| Formula | Space group | System | Method | Remark | Result |
|---|---|---|---|---|---|
| Ga₂At₃ | I4₁/amd | +1.5% biaxial (110) strain at constant perpendicular cell length | HSE | doubtful | DOS within ~0.2 eV of EF 0.106 states/eV per atom |
| Zn₆SnO₈ | Fm3̄m | - | LDA+U | - | CBM effective mass 0.21 mₑ |
| LiTiPdGa | F-43m | - | WC | - | formation energy per atom -0.60 eV atom⁻¹ |
| Zr₃SSe₅ | P3m1 | external pressure of 1 GPa | r2SCAN+D3(BJ) | - | (V − V0)/V0 -2.950 % |
| PbHg3S2Te2 | Amm2 | - | PET-OMAD-S (machine-learned potential) | without LO-TO splitting | maximum zone-center phonon frequency (no LO-TO splitting) 269 cm⁻¹ |
| TaNbAsP | Imm2 | - | r²SCAN | - | formation energy per atom -0.89 eV atom⁻¹ |
| In₂Al₂As₃P | Amm2 | - | DFT-LDA | - | volume per atom 24.1 A^3/atom |
| Ta₃Rh | Fm3̄m | - | vdW-DF-cx | - | volume per atom 16.5 A^3/atom |
| Ca2SnI6 | C2/m | - | rVV10 | - | CBM effective mass 0.59 mₑ |
| Sc₂InAlN₄ | Pm | uniaxial [010] strain of +1% | r²SCAN | without LO-TO splitting | maximum zone-center phonon frequency (no LO-TO splitting) 674 cm⁻¹ |
| Cs₂NaGaH₆ | Fm3̄m | - | r²SCAN | - | formation energy per atom -0.22 eV atom⁻¹ |
| InGa₅B₂N₈ | R3m | - | MACE-MPA-0 (machine-learned potential) | - | elastic stiffness c11 177.3 GPa; elastic stiffness c12 237.6 GPa; elastic stiffness c13 80.28 GPa; elastic stiffness c33 413.0 GPa; elastic stiffness c44 62.38 GPa |